LiNbO3 (Cmcm)
functional: DFT-r2SCAN
remark: doubtful: it includes the strain energy of another functional's geometry
relative energy vs. the R3c polymorph: 158.1 meV per atom

lithium tantalate (Cmcm, no. 63)
functional: WC
relative energy vs. the R3c polymorph: 191.3 meV per atom

cubic perovskite BiAlO3
functional: PBE+D3(BJ)
relative energy vs. the R3c polymorph: 54.95 meV per atom

TiRuO3 (Cc, no. 9)
functional: DFT-PBE
relative energy vs. the R3c polymorph: -1.82 meV per atom

cubic perovskite sodium niobium oxide
functional: SevenNet-0 (machine-learned potential)
relative energy vs. the R3c polymorph: 29.59 meV per atom